At the HSE06 level, a nearest-neighbor Si_In–C_P pair in indium(III) phosphide (InP) (remark: shallow levels aren't counted) shows an only stable defect charge of 0 e.
At the r2SCAN level, a (001)-oriented orthorhombic Cr2Zr surface (Cmcm) (outermost layer 3 Cr, subsurface Zr and, on the other side, outermost layer Zr, subsurface Cr) shows an average surface energy of 2.01 J/m2 and an average isotropic surface stress (positive = tensile) of -0.6 N/m.